Simulation summary

We ran r2SCAN+rVV10 on the band of the O-H stretch of weakly hydrogen-bonded OH bonded to Si (the higher in wavenumber of 2 such; one mode per cell) at the reacting site after the step O-SiMe3* + BCl3 → O-BCl2* + SiMe3Cl (earlier: SiMe3(NMe2) binds at O-H and loses NMe2 as HNMe2) on low-cristobalite SiO2(101) (single-silanol coverage: 4.9 nm⁻²) (1.6 nm² per periodic cell) (remark: not checked against measurements; the product may have lower forms) and found that its absolute IR intensity A per cell (E-field perpendicular to the surface) is 46 km/mol.